the gas-phase reaction InH3(PH3) → InH3 + PH3 by a collision-limit estimate on ωB97M-V//PBE0-D3(BJ) (remark: not checked against measurements) → upper bound on log10(k∞/s⁻¹) at 200 °C 11.7, upper bound on log10(k∞/s⁻¹) at 300 °C 12.4, upper bound on log10(k∞/s⁻¹) at 400 °C 12.8
gas-phase reaction Zn(NMe2)2 → Zn(NMe2) + NMe2 by a collision-limit estimate on ωB97M(2)//PBE0-D3(BJ) (remark: not checked against measurements) → upper bound on log10(k∞/s⁻¹) at 200 °C -13.0, upper bound on log10(k∞/s⁻¹) at 300 °C -7.2, upper bound on log10(k∞/s⁻¹) at 400 °C -3.1
gas-phase reaction Nb(vinyl)Cl4 → NbCl4 + vinyl by a collision-limit estimate on CCSD(T)//PBE0-D3(BJ) (remark: not checked against measurements) → upper bound on log10(k∞/s⁻¹) at 200 °C -3.3, upper bound on log10(k∞/s⁻¹) at 300 °C 0.5, upper bound on log10(k∞/s⁻¹) at 400 °C 3.2
gas-phase reaction WO3 → WO2 + O by a collision-limit estimate on r²SCAN-D4//PBE0-D3(BJ) (remark: not checked against measurements) → upper bound on log10(k∞/s⁻¹) at 200 °C -49.9, upper bound on log10(k∞/s⁻¹) at 300 °C -38.1, upper bound on log10(k∞/s⁻¹) at 400 °C -29.9
gas-phase reaction RhF → Rh + F by a collision-limit estimate on ωB97M(2)//PBE0-D3(BJ) (remark: not checked against measurements; spin-orbit coupling is treated only roughly; a ground state's spin is unsure; the program warned about an electronic state) → upper bound on log10(k∞/s⁻¹) at 200 °C -30.8, upper bound on log10(k∞/s⁻¹) at 300 °C -22.7, upper bound on log10(k∞/s⁻¹) at 400 °C -17.1
gas-phase reaction MoCl5(NHtBu) → MoCl5 + NHtBu by a collision-limit estimate on CCSD(T)//PBE0-D3(BJ) (remark: not checked against measurements) → upper bound on log10(k∞/s⁻¹) at 200 °C 2.4, upper bound on log10(k∞/s⁻¹) at 300 °C 5.5, upper bound on log10(k∞/s⁻¹) at 400 °C 7.6
gas-phase reaction ReCp(CO)2(py) → ReCp(CO)2 + pyridine, py: pyridine by a collision-limit estimate on r²SCAN-D4//PBE0-D3(BJ) (remark: not checked against measurements) → upper bound on log10(k∞/s⁻¹) at 200 °C -2.6, upper bound on log10(k∞/s⁻¹) at 300 °C 1.2, upper bound on log10(k∞/s⁻¹) at 400 °C 3.8
the gas-phase reaction Cu(acac)(CO) → Cu(acac) + CO, acac: acetylacetonato by a collision-limit estimate on CCSD(T)//PBE0-D3(BJ) (remark: not checked against measurements) → upper bound on log10(k∞/s⁻¹) at 200 °C 1.1, upper bound on log10(k∞/s⁻¹) at 300 °C 4.0, upper bound on log10(k∞/s⁻¹) at 400 °C 6.0
the gas-phase reaction MoF5(NHtBu) → MoF5 + NHtBu by a collision-limit estimate on ωB97M(2)//PBE0-D3(BJ) (remark: not checked against measurements) → upper bound on log10(k∞/s⁻¹) at 200 °C -4.1, upper bound on log10(k∞/s⁻¹) at 300 °C 0.2, upper bound on log10(k∞/s⁻¹) at 400 °C 3.3
gas-phase reaction Ge(NH2)2(NMe2)2 → Ge(NH2)(NMe2)2 + NH2 by a collision-limit estimate on ωB97M(2)//PBE0-D3(BJ) (remark: not checked against measurements) → upper bound on log10(k∞/s⁻¹) at 200 °C -21.6, upper bound on log10(k∞/s⁻¹) at 300 °C -14.5, upper bound on log10(k∞/s⁻¹) at 400 °C -9.5
the gas-phase reaction IrF2 → IrF + F by a collision-limit estimate on ωB97M-V//PBE0-D3(BJ) (remark: not checked against measurements; unsure, as CCSD(T) disagrees; spin-orbit coupling is treated only roughly) → upper bound on log10(k∞/s⁻¹) at 200 °C -37.6, upper bound on log10(k∞/s⁻¹) at 300 °C -28.1, upper bound on log10(k∞/s⁻¹) at 400 °C -21.5
gas-phase reaction [Ge(OiPr)2]2 → 2 Ge(OiPr)2 by a collision-limit estimate on r²SCAN-D4//PBE0-D3(BJ) (remark: not checked against measurements) → upper bound on log10(k∞/s⁻¹) at 200 °C 10.2, upper bound on log10(k∞/s⁻¹) at 300 °C 12.1
gas-phase reaction Zr(NHEt)(NMe2)3 → Zr(NMe2)3 + NHEt by a collision-limit estimate on PBE0-D3(BJ) (remark: not checked against measurements) → upper bound on log10(k∞/s⁻¹) at 200 °C -22.2, upper bound on log10(k∞/s⁻¹) at 300 °C -15.0, upper bound on log10(k∞/s⁻¹) at 400 °C -9.9
gas-phase reaction Hf(vinyl)4 → Hf(vinyl)3 + vinyl by a collision-limit estimate on ωB97M-V//PBE0-D3(BJ) (remark: not checked against measurements) → upper bound on log10(k∞/s⁻¹) at 200 °C -20.3, upper bound on log10(k∞/s⁻¹) at 300 °C -13.4, upper bound on log10(k∞/s⁻¹) at 400 °C -8.5
the gas-phase reaction AlMeCl2 → AlMeCl + Cl by a collision-limit estimate on PBE0-D3(BJ) (remark: not checked against measurements) → upper bound on log10(k∞/s⁻¹) at 200 °C -36.3, upper bound on log10(k∞/s⁻¹) at 300 °C -27.0, upper bound on log10(k∞/s⁻¹) at 400 °C -20.5
gas-phase reaction V(O)Me3 → V(O)Me2 + Me by a collision-limit estimate on ωB97M(2)//PBE0-D3(BJ) (remark: not checked against measurements) → upper bound on log10(k∞/s⁻¹) at 200 °C -10.2, upper bound on log10(k∞/s⁻¹) at 300 °C -5.2, upper bound on log10(k∞/s⁻¹) at 400 °C -1.7
gas-phase reaction ZrCpCl3 → ZrCpCl2 + Cl by a collision-limit estimate on CCSD(T)//PBE0-D3(BJ) (remark: not checked against measurements) → upper bound on log10(k∞/s⁻¹) at 200 °C -32.0, upper bound on log10(k∞/s⁻¹) at 300 °C -23.3, upper bound on log10(k∞/s⁻¹) at 400 °C -17.2
gas-phase reaction Si(NMe2)(OMe)3 → Si(OMe)3 + NMe2 by a collision-limit estimate on CCSD(T)//PBE0-D3(BJ) (remark: not checked against measurements) → upper bound on log10(k∞/s⁻¹) at 200 °C -27.9, upper bound on log10(k∞/s⁻¹) at 300 °C -19.6, upper bound on log10(k∞/s⁻¹) at 400 °C -13.7
gas-phase reaction SeI2 → SeI + I by a collision-limit estimate on PBE0-D3(BJ) (remark: not checked against measurements; spin-orbit coupling is treated only roughly) → upper bound on log10(k∞/s⁻¹) at 200 °C -1.0, upper bound on log10(k∞/s⁻¹) at 300 °C 1.9, upper bound on log10(k∞/s⁻¹) at 400 °C 4.0
gas-phase reaction GeMe3(OMe) → GeMe3 + OMe by a collision-limit estimate on r²SCAN-D4//PBE0-D3(BJ) (remark: not checked against measurements) → upper bound on log10(k∞/s⁻¹) at 200 °C -21.6, upper bound on log10(k∞/s⁻¹) at 300 °C -14.5, upper bound on log10(k∞/s⁻¹) at 400 °C -9.6
gas-phase reaction TaH → Ta + H by a collision-limit estimate on ωB97M-V//PBE0-D3(BJ) (remark: not checked against measurements; spin-orbit coupling is treated only roughly; a ground state's spin is unsure) → upper bound on log10(k∞/s⁻¹) at 200 °C -9.3, upper bound on log10(k∞/s⁻¹) at 300 °C -5.1, upper bound on log10(k∞/s⁻¹) at 400 °C -2.1
gas-phase reaction SiCl3(NH2) → SiCl2(NH2) + Cl by a collision-limit estimate on ωB97M(2)//PBE0-D3(BJ) (remark: not checked against measurements) → upper bound on log10(k∞/s⁻¹) at 200 °C -34.3, upper bound on log10(k∞/s⁻¹) at 300 °C -25.3, upper bound on log10(k∞/s⁻¹) at 400 °C -19.0
gas-phase reaction CuCl(OH2) → CuCl + H2O by a collision-limit estimate on ωB97M-V//PBE0-D3(BJ) (remark: not checked against measurements) → upper bound on log10(k∞/s⁻¹) at 200 °C 4.3, upper bound on log10(k∞/s⁻¹) at 300 °C 6.4, upper bound on log10(k∞/s⁻¹) at 400 °C 7.8
gas-phase reaction TeBr → Te + Br by a collision-limit estimate on CCSD(T)//PBE0-D3(BJ) (remark: not checked against measurements; spin-orbit coupling is treated only roughly) → upper bound on log10(k∞/s⁻¹) at 200 °C -8.7, upper bound on log10(k∞/s⁻¹) at 300 °C -4.6, upper bound on log10(k∞/s⁻¹) at 400 °C -1.8
gas-phase reaction WBr6 → WBr5 + Br by a collision-limit estimate on r²SCAN-D4//PBE0-D3(BJ) (remark: not checked against measurements; spin-orbit coupling is treated only roughly) → upper bound on log10(k∞/s⁻¹) at 200 °C -0.1, upper bound on log10(k∞/s⁻¹) at 300 °C 3.0, upper bound on log10(k∞/s⁻¹) at 400 °C 5.1
the gas-phase reaction Cr(dmamp)3 → Cr(dmamp)2 + dmamp, dmamp: 1-dimethylamino-2-methyl-2-propoxo by a collision-limit estimate on ωB97M(2)//PBE0-D3(BJ) (remark: not checked against measurements) → upper bound on log10(k∞/s⁻¹) at 200 °C -11.3, upper bound on log10(k∞/s⁻¹) at 300 °C -5.4, upper bound on log10(k∞/s⁻¹) at 400 °C -1.2
gas-phase reaction WOF4(AsH3) → WOF4 + AsH3 by a collision-limit estimate on ωB97M-V//PBE0-D3(BJ) (remark: not checked against measurements) → upper bound on log10(k∞/s⁻¹) at 200 °C 12.3, upper bound on log10(k∞/s⁻¹) at 300 °C 13.0
gas-phase reaction [MgF2]2 → 2 MgF2 by a collision-limit estimate on PBE0-D3(BJ) (remark: not checked against measurements) → upper bound on log10(k∞/s⁻¹) at 200 °C -10.3, upper bound on log10(k∞/s⁻¹) at 300 °C -5.6, upper bound on log10(k∞/s⁻¹) at 400 °C -2.3
gas-phase reaction GaMe2(tBu) → GaMe2 + tBu by a collision-limit estimate on PBE0-D3(BJ) (remark: not checked against measurements) → upper bound on log10(k∞/s⁻¹) at 200 °C -8.4, upper bound on log10(k∞/s⁻¹) at 300 °C -3.6, upper bound on log10(k∞/s⁻¹) at 400 °C -0.3
the gas-phase reaction IrCp(CO)(SMe2) → IrCp(CO) + Me2S by a collision-limit estimate on ωB97M-V//PBE0-D3(BJ) (remark: not checked against measurements; a ground state's spin is unsure) → upper bound on log10(k∞/s⁻¹) at 200 °C -2.4, upper bound on log10(k∞/s⁻¹) at 300 °C 1.4, upper bound on log10(k∞/s⁻¹) at 400 °C 4.2
gas-phase reaction Hf(OMe)3(OSiMe3) → Hf(OMe)3 + OSiMe3 by a collision-limit estimate on r²SCAN-D4//PBE0-D3(BJ) (remark: not checked against measurements) → upper bound on log10(k∞/s⁻¹) at 200 °C -38.6, upper bound on log10(k∞/s⁻¹) at 300 °C -28.1, upper bound on log10(k∞/s⁻¹) at 400 °C -20.7
gas-phase reaction BH2Ph → BH2 + Ph by a collision-limit estimate on PBE0-D3(BJ) (remark: not checked against measurements) → upper bound on log10(k∞/s⁻¹) at 200 °C -35.7, upper bound on log10(k∞/s⁻¹) at 300 °C -26.2, upper bound on log10(k∞/s⁻¹) at 400 °C -19.6